Simulation summary

| crystal | case | theory | remark | result |
|---|---|---|---|---|
| a-InGaZnO$_4$ cooled at a rate of 270 × 10¹² K/s | Ga atom (bonded to 4 O; 3.21 Å from the defect) at an O vacancy holding one H (charge -1; as H on metal; the missing O was bonded to 2 In and 1 Ga; nearest metals Zn at 1.5 Å, In at 1.9 Å, Zn at 2.1 Å, Zn at 2.6 Å and Ga at 3.0 Å) | DFT-r2SCAN | not checked against measurements; a learned potential made the glass; metals trap two of the electrons, and in HSE06 such forms are almost never as stable as charge +1; includes a lasting rearrangement of the glass; without the cell's charged background, about 0.2 eV higher per unit of positive charge; with the core hole its sign may differ | Ga 1s binding energy shift in the initial-state approximation, relative to the Ga mean in the pristine film 0.10 eV; defect-induced initial-state shift in the Ga 1s binding energy of the same atom -0.01 eV |
| alpha-quartz silica | substitutional B on the O site | DFT-HSE06 | the host's gap may be too narrow | (-/0) thermodynamic transition level above the valence band edge 5.35 eV; (-/0) thermodynamic transition level below the conduction band edge 2.47 eV; (2-/-) thermodynamic transition level above the valence band edge 6.24 eV; (2-/-) thermodynamic transition level below the conduction band edge 1.59 eV |
| bare Ru(0001) | reaction [C4H7O]* + Hf(NEtMe)4 → NEtMe* + [C4H7O]Hf(NEtMe)3* (Hf(NEtMe)4 = tetrakis(ethylmethylamido)hafnium) at a full inhibitor layer of butanal (bound by butanal → C4H7O* + ½ H2; 3.8 per nm²), 1.57 nm² cell | optB88-vdW//r2SCAN+rVV10 | not checked against measurements; a product has no bond to the surface, and might desorb | reaction energy before product desorption, relative to the separated reactants -0.50 eV |
| Cl-terminated Si(100)-(2×1) (one Cl per dimer atom) | etch step (*Si)2(*SiCl)SiCl + H2O(g) → (*Si)2SiCl(OH) + *SiHCl (H2O breaking the Si-Si dimer bond), 1.18 nm² surface cell | HSE06-D3(BJ)//r2SCAN+rVV10 | its k-points omit Γ, so the gap may be too wide | calculated band gap of the thin slab before the reaction step, including surface states 1.96 eV; slab valence band maximum (VBM) including surface states, relative to vacuum, before reaction -6.54 eV; E$_{LUMO}$ (slab, before reaction, vs. vacuum) -4.58 eV; calculated E$_g$ of the thin slab at the TS, surface states included 1.90 eV; calculated band gap of the thin slab with adsorbed products, including surface states 1.97 eV |
| hydroxylated ($\bar{1}$11) surface of monoclinic HfO$_2$ with 2.3 terminal and 2.3 bridging OH groups per nm² | surface Hf atom (bonded to 6 O, and to O of the adsorbate; 1.6 Å below the adsorbate-free surface's top heavy atom) beside the adsorbed product of the step O-H* + O-Hf(OH)3* → (O)2Hf(OH)2* + H2O (earlier: HfCl4 binds at O-H and loses Cl as HCl, then H2O replaces the grafted group's Cl with OH, releasing HCl (three times)), adsorbate coverage of 0.76 per nm² | PBEsol ΔSCF on r2SCAN+rVV10 geometries | its lab check passed, but had no case like this; the product may have lower forms; less sure for a transition metal in a compound | Hf 4f7/2 binding energy shift relative to the substrate peak 0.28 eV |